{"formula": "Hf3AlN", "sg": "Cmcm", "xc": "r²SCAN+rVV10", "ΔEf [eV/atom]": -1.1}
{"formula": "SrIr2P2", "sg": "P3221", "xc": "r²SCAN", "ΔEf [eV/atom]": -1.0}
{"formula": "Mn5F14", "sg": "P-1", "xc": "r²SCAN+U", "ΔEf [eV/atom]": -2.8}
{"formula": "S2O3Cl4", "sg": "P3", "xc": "rev-vdW-DF2", "ΔEf [eV/atom]": -0.6}
{"formula": "YFe2AsN", "sg": "Cmcm", "xc": "r²SCAN", "ΔEf [eV/atom]": -0.8}
{"formula": "Mo13Fe3Pt16", "sg": "Cmmm", "xc": "r²SCAN", "ΔEf [eV/atom]": -0.3}
{"formula": "Li2US3", "sg": "C2/m", "xc": "r²SCAN", "ΔEf [eV/atom]": -1.7}
{"formula": "GdAg2", "sg": "Imma", "xc": "r²SCAN+rVV10", "ΔEf [eV/atom]": -0.2}